| formula | symmetry | theory | mean lattice thermal conductivity at 300 K [W/(m K)] | mean lattice thermal conductivity at 300 K with a single isotope of each element [W/(m K)] |
|---|---|---|---|---|
| cubic Zn4Se3O | P-43m | PET-OMAD-S (machine-learned potential) | 9.428 | 9.794 |